Compound & System & Method & Remark & Core-level C 1s binding-energy shift (relative to C bonded to O and 2 C in gaseous Hhfac, 1.31, 1.36 and 1.52 Å from its heavy neighbours) [eV] \\
\hline
aminated (001)-oriented monoclinic HfO$_2$ with surface densities of 3.8 nm⁻² for bridging NH$_2$ and 3.8 nm⁻² for bridging OH & C atom (bonded to 2 C and O) of intact adsorbed hexafluoroacetylacetone (enol), surface coverage 0.95 nm⁻² & HSE06 ΔSCF on r2SCAN+rVV10 geometries & not checked against measurements; the surface is metastable, as it has a lower form; at best metastable, as a reacted form is lower; a bond of the surface opens & -3.14 \\